At the optB88-vdW//rev-vdW-DF2 level, the reaction Ru(cod)(CO)3* + O* → Ru(cod)(CO)2* + CO2* on Ru(0001) (cod: 1,5-cyclooctadiene) (remark: the same calculation in rev-vdW-DF2 missed its lab check; a ligand is bound by another atom than usual; only an estimate, as no saddle converged) shows a barrier height from the separately adsorbed reactants of 1.86 eV.